Computed values

compound & case & method & remark & result \\
\hline
SiO$_2$ on (001) silicon (model 4) & Si dangling bond (backed by three Si, a centre of the Pb family) near the interface, depth 1.3 Å in Si at interface 1, E$_F$ at the Si valence-band maximum, relative to isolated H$_2$ molecules & r2SCAN meta-GGA & one site in one model; not checked against measurements & formation energy from the H-passivated site (charge 0) 1.11 eV; formation energy from the H-passivated site (charge -1) 1.83 eV \\
a Si dangling bond (backed by two Si and one O) near the interface of HfSiO4 on Si(001) & 0.6 Å into the Si from interface 2, the lower (001) face of Si against HfSiO4, Fermi level at the VBM of Si, against H2 molecules & HISS & one site in one model; not checked against measurements & formation energy from the H-passivated site (charge +1) 0.84 eV; formation energy from the H-passivated site (charge 0) 1.32 eV \\
a C dangling bond (backed by three Si) near the interface of SiO2 on the polar faces of 4H-SiC (model 3) & 0.9 Å into the 4H-SiC from interface 2, the C face, (000-1), of 4H-SiC against SiO2, Fermi level at the VBM of 4H-SiC, against H2 molecules & HSE06 hybrid DFT & one site in one model; not checked against measurements & formation energy from the H-passivated site (charge +1) 2.42 eV; formation energy from the H-passivated site (charge 0) 2.19 eV; formation energy from the H-passivated site (charge -1) 3.91 eV \\
N3≡Ga• dangling bond near the Si$_3$N$_4$/GaN polar-face interfaces & within the GaN layer, 0.6 Å from interface 1, where its Ga-polar (0001) surface meets Si$_3$N$_4$, E$_F$ at the GaN VB edge, molecular H$_2$ reference state & HSE06 hybrid DFT & one site in one model; the defect moves or rebonds away from this site; not checked against measurements & formation energy from the H-passivated site (charge -1) 3.44 eV \\
threefold-coordinated Si atom bonded to one Ge, one O and one Si near the interface of SiO$_2$ with Si$_{0.5}$Ge$_{0.5}$(001) pseudomorphically strained to Si & 0.7 Å into the Si0.5Ge0.5 from interface 2, Fermi level at the VBM of Si0.5Ge0.5, against H2 molecules & HISS & one site in one model; not checked against measurements & formation energy from the H-passivated site (charge +1) 0.92 eV; formation energy from the H-passivated site (charge 0) 1.12 eV; formation energy from the H-passivated site (charge -1) 2.34 eV \\
Si DB with Si_2O backbonding near the interface of ZrO$_2$/SiO$_2$/Si(001) & 0.5 Å into the Si from interface 4, the lower (001) face of Si against SiO2, Fermi level at the VBM of Si, against H2 molecules & r2SCAN meta-GGA & one site in one model; not checked against measurements & formation energy from the H-passivated site (charge +1) 1.35 eV; formation energy from the H-passivated site (charge 0) 1.32 eV; formation energy from the H-passivated site (charge -1) 2.15 eV \\
a Ga dangling bond (backed by three N) near the interface of SiO2 on the polar faces of GaN & 0.6 Å into the GaN from interface 1, the Ga face, (0001), of GaN against SiO2, Fermi level at the VBM of GaN, against H2 molecules & r2SCAN meta-GGA & one site in one model; not checked against measurements & formation energy from the H-passivated site (charge +1) -1.23 eV; formation energy from the H-passivated site (charge 0) 1.00 eV; formation energy from the H-passivated site (charge -1) 3.90 eV \\
near-interface O dangling bond back-bonded to two Hf for amorphous HfO$_2$ on monolayer MoS$_2$ & 1.2 Å into the amorphous HfO2 from interface 1, Fermi level at the VBM of monolayer MoS2, against H2 molecules & r2SCAN+rVV10 & one site in one model; not checked against measurements & formation energy from the H-passivated site (charge -1) 2.54 eV \\